At the GGA-PBE level, NaFeAs [P4/nmm] (remark: doubtful) shows a volume of 17.7 Å³/atom. According to BLYP, the (010) facet of FeNiB2 [Amm2] (8.4-Å-thick slab) (remark: doubtful: it includes the strain energy of another functional's geometry) has a γ_surf of 2.15 J/m^2. At the GGA-PBE level, the (100) surface of SnSi2Ge3 [I-4m2] (8.1 Å film, hydrogen-capped) (remark: doubtful: it includes the strain energy of another functional's geometry) shows a γ (relative to bulk and molecular H2) of 0.150 J/m^2. According to GGA-PBEsol, Mg2GeSiN4 [Pc] has a lattice parameter a of 5.085 Å, a b-axis lattice constant of 6.555 Å, a unit cell dimension c of 5.381 Å, a density of 3.803 g/cc, a mean nearest-neighbour distance of 1.859 Å and a cell angle beta (conventional cell) of 90.04 °. According to DFT-LDA, a neutral vacancy on the P sublattice (next to 2 B) in Al5B2P7 [Cm] (28-atom supercell) (remark: doubtful) has a total magnetic moment per cell of 0.005 μ_B and a largest atomic spin magnetic moment of 0.001 μ_B. According to GGA-PBEsol, Ge replacing As in Al2AsSb [P-4m2] (site fraction 1/8) has a lattice parameter a of 4.186 Å, a unit cell dimension c of 5.947 Å, an average distance from the dopant site to its 4 nearest neighbors of 2.474 Å and a volumetric strain based on volume per atom of 0.137 %. According to GGA-PBE, the (10-10) facet of SiPb [P6_3mc] (11.5-Å-thick slab) has a theoretical bandgap energy of 0.00 eV. At the HSE06@PBE level, the (11-20) facet of PbSnSTe [R3m] (8.8-Å-thick slab) shows a theoretical bandgap energy of 1.42 eV. According to GGA-PBE, the (110) facet of SrMg [Pm-3m] (17.8-Å-thick slab) has a mean density of states in a window of roughly ±0.2 eV centred on EF of 1.011 states/eV per atom. At the GGA-PBE level, the (001) facet of rock-salt InN (7.1-Å-thick slab) shows a γ_surf of 0.75 J/m^2. At the r²SCAN level, the (110) surface of TiVCN [P4/mmm] (6.2 Å film) shows a mean density of states in a window of roughly ±0.2 eV centred on EF of 0.638 states/eV per atom. According to GGA-PBE, the (001) facet of MnP-type NiSi [Pnma] (13.8-Å-thick slab) has a mean density of states in a window of roughly ±0.2 eV centred on EF of 0.405 states/eV per atom.